Calculations on Ti-substituted α-Ga2O3 (R-3c) ([Ti] = 2.6×10²¹ cm⁻³, 6.25% of Ga sites) (periodic charge-neutral dopants, lattice of the undoped crystal from r2SCAN, site point group 1, no spin-orbit coupling) with TASK on r²SCAN geometries (remark: not checked against measurements; another form is close in energy, and other methods may prefer it) yield a mean energy of the lowest Ti d resonance in the minority spin channel of the conduction band relative to the VBM of 6.15 eV, a lower edge of the lowest minority-spin Ti d band in the conduction band relative to the VBM of 5.99 eV, a minority-spin lowest Ti d band top in the conduction band, referenced to the valence band maximum of 6.30 eV, a filling fraction of the lowest-lying minority-spin Ti d state in the conduction band of 0.0 % and a share on Ti of the lowest minority-spin Ti d level in the conduction band of 79 %.